Calculated properties

| Formula | System | Functional | Remark | Change in work function on coating (the step in the vacuum level, with no band bending) [eV] |
|---|---|---|---|---|
| adsorbate-free MgO(100) | ordered monolayer of the carboxylic acid C7H6O2 (R-COOH → RCOO* + H*, R = phenyl, H* on a surface anion), 2-molecule cell, 3.25 molecules/nm² | optB88-vdW on rev-vdW-DF2 geometries | this kind of calculation missed its lab check; such changes were mostly too negative | 0.45 |